GGA-PBEsol gives ZnCdGeO₄ in #51 a mass density of 6.347 g/cc, a mean NN distance of 1.951 Å, a unit cell dimension a of 6.042 Å, a b-axis length of 3.111 Å, a length of lattice vector c of 8.753 Å and an avg. distance from Ge to its 6 NNs of 1.969 Å.
GGA-PBEsol predicts that Al₃GaZnMgO₈ in #160 has a mass density of 4.490 g/cc, a mean NN distance of 1.931 Å, a unit cell dimension a of 5.754 Å, a length of lattice vector c of 14.26 Å, an avg. distance from Zn to its 4 NNs of 1.957 Å and an avg. distance from Mg to its 4 NNs of 1.952 Å.